Calculated properties

Crystal & Case & Theory & Remark & ¹⁷O quadrupole coupling C_Q (eQV_zz/h) [MHz] \\
\hline
InGaZnO$_{4}$ (amorphous, low density, 4.75 g/cm³) & O atom (bonded to 2 Ga and 1 Zn at 1.87 to 1.99 Å), sample 7, generated by quenching, no defect introduced & HSE06 on r2SCAN geometries & such values missed their lab check; a learned potential made the glass & 4.90 \\